Calculated properties

PBEsol ΔSCF on r2SCAN+rVV10 geometries run on OH-terminated m-ZrO2(-111) (4.5 bridging OH nm⁻²), C atom (bonded to 3 H and N; one of 4 alike) of intact adsorbed SiMe2(NMe2)2, surface coverage 0.75 nm⁻² (remark: not checked against measurements; a bond of the surface opens) finished: C 1s CLS (ref.: C bonded to 3 H and 1 N in BDMADMS gas) = -0.60 eV
HSE06 + Boltzmann transport with a constant relaxation time run on IrIn3 in #136, geometry optimized at the r²SCAN level (remark: the same calculation in r2SCAN missed its lab check on Hall coefficients for a constant mean free path; the mean Hall coefficient's sign depends on the scattering that is assumed) finished: ordinary Hall coefficient R_0 at 295 K in a weak field parallel to a (negative for electron-like carriers) = 3.04 ×10⁻¹⁰ m³/C, R_H (ordinary, B → 0, B ∥ c, T = 295 K, negative if electron-like) = -21.0 ×10⁻¹⁰ m³/C, orientationally averaged weak-field ordinary Hall coefficient at 295 K = -4.98 ×10⁻¹⁰ m³/C
TASK run on interstitial H near the interface of pseudomorphic Ge on Si(001), 2.7 Å into the Si from interface 1, bonded to 1 Ge + 1 Si at charge +1, bonded to 1 Si at charge -1 (remark: one site in one model; one charge is only metastable; its depth differs with its charge; the same calculation in HSE06 missed its lab check) finished: (+1/0) charge transition level above the Ge VBM = -0.10 eV, (+1/-1) charge transition level above the Ge VBM = -0.32 eV
r2SCAN run on AlN in P63mc, ordered alloy with Be on 1 of 8 Al sites, wurtzite structure, neutral Al7BeN8 cell of symmetry P3m1, in tension along [0001], other stresses relaxed finished: volume change at 1% tensile strain = 0.4 %, volume change at 2.5% tensile strain = 1.1 %, volume change at 5% tensile strain = 2.5 %, volume change at 7.5% tensile strain = 4.3 %, volume change at 8.8% tensile strain = 5.2 %, volume change at 10% tensile strain = 6.1 %
scalar-relativistic r2SCAN run on an isolated pair of neutral Kr and Mo atoms, lowest electronic state found, spin-unrestricted finished: excess of α over β electrons at an interatomic distance of 1.3 Å = 2, excess of α over β electrons at an interatomic distance of 1.4 Å = 4, excess of α over β electrons at an interatomic distance of 1.5 Å = 4, excess of α over β electrons at an interatomic distance of 1.6 Å = 4, excess of α over β electrons at an interatomic distance of 1.8 Å = 4, excess of α over β electrons at an interatomic distance of 2 Å = 4
LAK on r2SCAN geometries run on a-InGaZnO4 model prepared by cooling at 270 K/ps, Zn atom (bonded to 4 O; to 5 O without the defect; 2.47 Å from the defect) at an O vacancy (charge +2; the missing O was bonded to 2 In, 1 Ga and 1 Zn; nearest metals In at 2.3 Å, Zn at 2.5 Å, In at 3.0 Å, Ga at 3.3 Å and Ga at 3.4 Å) (remark: such values missed their lab check; a learned potential made the glass; includes a lasting rearrangement of the glass) finished: ⁶⁷Zn C_Q = -20.4 MHz
PBEsol + Kubo-Greenwood run on Al3Sc in Pm-3m, randomly placed interstitial N atoms, 5.8 per 100 lattice sites, atoms at rest, averaged over directions (remark: not checked against measurements) finished: ρ_0 = 73.4 μΩ·cm, concentration-normalised residual resistivity of the defects = 13 μΩ cm per % of sites
PBE0-D3(BJ) run on gas-phase reaction SnF(OH)3 → Sn(OH)3 + F finished: R(Sn-F_LG) in the reactant, LG = leaving group = 1.911 angstrom, Σ(Wiberg-Mayer bond orders) to the leaving ligand = 0.58, compliance-based force constant of the bond that breaks = 344 N/m, net charge on the dissociating ligand in the undissociated reactant from Bader analysis = -0.73 e, electronic dissociation energy to unrelaxed fragments = 475 kJ/mol
HSE06 ΔSCF run on monoclinic HfO2(001)/amorphous SiO2 stack, O atom (bonded to 2 Si at 1.61 to 1.62 Å with an angle of 130°; 6.7 Å into the amorphous SiO2 from the interface) in a stack (remark: atoms' shifts narrowly missed their lab check; one small model of the interface; includes this model's interface dipole) finished: O 1s BE shift vs. the mean BE inside m-HfO2 = 1.74 eV
r2SCAN+rVV10//rev-vdW-DF2 run on Nb2Cl10 sublimation, molecular crystal, space group P21/c, Z = 2 in the primitive cell (remark: the same calculation in rev-vdW-DF2 missed its lab check on differences between like compounds) finished: energy of sublimation in the static-lattice approximation = 121.3 kJ/mol, Δ_subH at 298 K = 116.2 kJ/mol
RPBE//rev-vdW-DF2 run on reaction Mo((CH3)3CN)2(N(CH3)2)2* → Mo(CH3C(CH2)(CH3)N)((CH3)3CN)(N(CH3)2)2* + H* on Mo(110) precovered with 2.3 (CH3)3CN per nm², periodic surface cell of 1.75 square nanometres (remark: the reactant is unbound in this method, so this means little) finished: reaction barrier measured from the adsorbed reactant = 0.65 eV
HSE06 run on low quartz (SiO2), interstitial iron (Fe_i), charge +2, spin 2, about C1 symmetry, nucleus: O with 2 Si at 1.65 to 1.68 Å and 1 Fe at 2.21 Å, 2.21 Å from the atom with the most spin finished: site-projected net spin of p character (PAW sphere) = 0.021 electrons
r2SCAN+rVV10 run on Al(111) + 14.5 Cl/nm² (adsorbed on the bare surface), in-plane supercell area: 0.83 nm2 (remark: a rebuilt layer, which a real surface needn't reach; from a provisional projection) finished: avg. ICOHP (Al–Al back bonds, intact), before modification, surface Al binding 1 added Cl = -1.91 eV, ⟨ICOHP⟩ of intact Al–Al backbonds, after modification, surface Al with 1 added Cl = -2.11 eV
PBEsol ΔSCF on HSE06 geometries run on model of the nitrided Si(001)–SiO2 interface, N atom (bonded to 3 Si at 1.72 to 1.80 Å; 3.5 Å from the defect's centre; 0.4 Å into the amorphous SiO2 from the interface) at a Si dangling bond (backed by three Si) (charge 0; spin moment 1 μB; 1.4 Å into the Si from the interface) in a stack (remark: atoms' shifts narrowly missed their lab check; one small model of the interface) finished: ΔE_B^initial(N 1s) vs. the same atom without the defect = -0.02 eV, final-state contribution to the N 1s core-level shift relative to the same atom without the defect = -0.01 eV
LAK on r2SCAN geometries run on amorphous mixed oxide of indium, gallium and zinc in the atomic proportions 2:3:1, O atom (bonded to 2 In and 1 Ga; 3.33 Å from the defect) at an O vacancy holding one H (charge +1; as H on metal; the missing O was bonded to 1 In and 2 Ga; nearest metals Ga at 1.7 Å, In at 2.0 Å, Ga at 2.8 Å, Ga at 2.9 Å and Ga at 3.3 Å) (remark: such values missed their lab check; a learned potential made the glass) finished: C_Q (e²qQ/h) of ¹⁷O = 5.14 MHz
PBEsol ΔSCF on r2SCAN+rVV10 geometries run on clean TiN(100) surface, Si atom (bonded to 4 H, and to N of the surface) of intact adsorbed SiH4, surface coverage 0.86 nm⁻² (remark: not checked against measurements) finished: Si 2p3/2 BE shift from Si with 4 bonded H neighbors in SiH4 vapor (WF of the adsorbate-free surface added) = -2.91 eV
r2SCAN run on ZrO2 (polar orthorhombic Pca2₁) doped with Al on 6.25% of the cation sublattice and charge-balanced by vacancies on 1.56% of O sites, (111) film, +1% biaxial strain, Zr30Al2O63 SQS cell, homogeneous polarization switching via Pbcm with O crossing the cation planes (remark: the same calculation in r2SCAN+rVV10 missed its lab check; real films switch at far lower fields) finished: homogeneous-switching coercive field from the path's steepest slope, forward = 16.4 MV/cm, intrinsic E_c from the steepest slope of the path (backward) = 14.3 MV/cm
rev-vdW-DF2 run on reaction Ni(Me-amd)* + O* → Ni* + CH3NC(CH3)(O)NCH3* on Ni(111), Me-amd: N,N'-dimethylacetamidinate finished: r(Ni···N) of the scissile bond in the transition structure = 3.73 angstrom, length of the forming C-O bond in the transition state = 1.66 angstrom, magnitude of the imaginary vibrational wavenumber at the saddle point, slab kept rigid = 345 cm^-1, q_Bader(ads) at the TS = -1.20 e, E_ZPE(TS) − E_ZPE(IS) = -0.06 eV
ωB97M-V//ωB97X-D3(BJ) run on gas-phase negative ion formation via e⁻ + SiOF → SiF + O⁻ (remark: not checked against measurements) finished: thermodynamic threshold (T = 0 K) = 4.13 eV
ωB97M-V//r2SCAN+rVV10 run on (110) MgF2 surface, reaction MgH* + F* → Mg vacancy + MgHF(g) at a top Mg atom (originally bonded to 5 F), in-plane supercell area: 1.58 nm2 (remark: not checked against measurements; a state may be metastable) finished: energy cost of releasing the etch product from the surface into the gas phase = 5.04 eV
ωB97M-V//ωB97X-D3(BJ) run on dissociative ionization of gaseous CoO by electron impact to form Co⁺ + O + 2 e⁻ (remark: not checked against measurements; unsure, as CCSD(T) disagrees) finished: thermodynamic threshold (T = 0 K) = 11.31 eV
PBEsol on HSE06 geometries run on 4H-SiC in P63mc, Cr on Si's site, 4H polytype, charge -1, spin 3/2, on the quasi-cubic site of Si, about Cs symmetry, nucleus: Si with 4 C at 1.86 to 1.91 Å, 3.13 Å from the atom with the most spin (remark: the isotropic part lacks core polarization) finished: isotropic ²⁹Si hyperfine parameter A_iso = -13.4 MHz, ²⁹Si dipolar hyperfine coupling T (A∥ = a_iso + 2T) = -0.75 MHz
transition-state theory on r2SCAN+rVV10 run on bare (110) face of tungsten, MoO2Cl2 adsorbed on a full inhibitor layer of aniline (bound by aniline → C6H6N* + ½ H2; 2.0 per nm²), 1.48 nm² periodic slab model (remark: not checked against measurements; with estimated vibrations) finished: Arrhenius activation energy E_a,des for desorption of the intact molecule, T = 400 °C = 4.45 eV, log10 of the desorption prefactor of the molecularly adsorbed species in s⁻¹ at 400 °C = 18.0, log10(k_des/s⁻¹) for molecular desorption at 250 °C = -24.9, log10(k_des/s⁻¹) for molecular desorption at 400 °C = -15.3, log10(k_des/s⁻¹) for molecular desorption at 550 °C = -9.3
r2SCAN-D4//ωB97X-D3(BJ) run on dissociative (e,2e) reaction of gas-phase ZrH2Cl2 leading to neutral ZrH2Cl and the Cl⁺ ion (remark: not checked against measurements; a structure keeps a stray imaginary mode) finished: thermodynamic threshold (T = 0 K) = 18.27 eV